Computed values

interfacial Fe in the Cu(111)/Si3N4(0001) coincidence interface (beta polymorph of Si3N4), 1 solute per 0.50 nm², 9:1 surface unit cell match, twist angle 0°, Si3N4 strain -0.3% and -0.3%
functional: DFT-PBEsol
remark: the same calculation in r2SCAN missed its lab check; an idealized interface, with no sites tried inside the Si3N4; the conductor would break within itself first; the fracture surfaces are metastable; includes a transfer of charge that parted faces wouldn't have
solute-induced change in the work of separation per solute atom in the Rice-Wang model, solute on the Si3N4 side after fracture (negative = embrittling): 0.13 eV

fluorosilicate glass (SiOF) with 7 atomic percent fluorine (model composition Si36F8O68), reaction Si-O + HF → Si-F + H-O of one molecule with one Si-O bond, single 1.63 Å bond picked for low TS energy, attacked Si 4-fold coordinated by O, leaving O 2-fold coordinated by Si, bond angle at that O 132°
functional: r2SCAN+rVV10
remark: this method missed its lab check on reaction energies; the glass is a bond-switching model
reaction free energy ΔG (T = 25 °C, p = 1 bar for each gas): 0.58 eV
reaction free energy ΔG (T = 400 °C, p = 1 bar for each gas): 1.13 eV
reaction free energy ΔG (T = 900 °C, p = 1 bar for each gas): 1.84 eV

3C-CSi in #216, germanium-for-carbon substitution (GeC), 1 × 10^20 defects per cm^3, each with charge +2 and 2 unpaired electrons, no phonon scattering by free carriers
functional: HSE06 (partly with r2SCAN force constants) + T-matrix and Boltzmann transport
remark: the same calculation in r2SCAN missed its lab check on dopants that give free carriers; leaves out scattering by the defect's spin or reorientation; rough, as its electronic state depends on the k-points
mean phonon-defect scattering rate at 2 THz (mass perturbation only): 0.35 ns⁻¹
mean phonon-defect scattering rate at 3 THz (mass perturbation only): 2.3 ns⁻¹
mean phonon-defect scattering rate at 4 THz (mass perturbation only): 11 ns⁻¹
mean phonon-defect scattering rate at 6 THz (mass perturbation only): 180 ns⁻¹
mean phonon-defect scattering rate at 8 THz (mass perturbation only): 120 ns⁻¹
mean phonon-defect scattering rate at 12 THz (mass perturbation only): 57 ns⁻¹

alpha-Al2O3, chlorine-for-oxygen substitution next to a chlorine-for-oxygen substitution (ClO–ClO), charge +2, atom: O with 3 Al at 1.78 to 1.90 Å, 2.2 Å from the defect
functional: PBEsol ΔSCF on r2SCAN geometries
remark: such values missed their lab check
O 1s core-electron binding energy shift (ΔCEBE) relative to the pristine lattice: -0.40 eV

gas-phase dissociative ionization e⁻ + AlMe2(SiMe3) → AlMe(SiMe3)⁺ + CH3 + 2 e⁻
functional: B2GP-PLYP-D3(BJ)//ωB97X-D3(BJ)
remark: not checked against measurements
minimum energy thermochemically required for the reaction at 0 K: 8.95 eV

tetragonal-phase (P4mm) PbTiO3(001) with SrO-terminated SrRuO3(001) top and bottom contacts shorted together, 17 cation planes thick, ending in TiO2, cubic perovskite SrRuO3 strained to fit the film, abrupt single-domain model, with Sn in place of all the outermost cations at its top interface
functional: r2SCAN+rVV10
remark: not checked against measurements; sensitive to spin; a band edge is near the Fermi level in r2SCAN+rVV10, so carriers may spill into the film; carriers spilled into the film in r2SCAN+rVV10, so barriers and fields reflect a pinned band edge, not the interface; such voltages were far off in lab checks, mostly with the wrong sign
built-in potential at zero displacement field (top minus bottom electron barrier): -0.19 V

reaction [Fe(H2O)6]³⁺ + C6H5O⁻ ⇌ [Fe(C6H5O)(H2O)5]²⁺ + H2O in aqueous solution, ligand, in any protonation state: phenolate
functional: ωB97M-V/SMD//B3LYP-D4 with 12 explicit outer waters
remark: this method missed its lab check; the method's mean absolute error on like measurements is 1.8 log units; a ligand is largely a radical, so the oxidation state is only formal
log K for binding at 25 °C: 5.3
standard-state reaction Gibbs free energy (25 °C): -30.5 kJ mol⁻¹

reaction CoCp(CO)2(g) + 2 SiH2I2(g) → CoSi2(s) + 5/2 C2H2(g) + 2 CO(g) + 4 HI(g)
functional: rev-vdW-DF2
remark: this method missed its lab check, putting depositions too far uphill
ZPE-uncorrected reaction energy (electronic energies only): 7.89 eV
free energy change of the reaction at 200 °C, 1 bar of each gas: 3.70 eV
free energy change of the reaction at 300 °C, 1 bar of each gas: 2.93 eV
free energy change of the reaction at 400 °C, 1 bar of each gas: 2.16 eV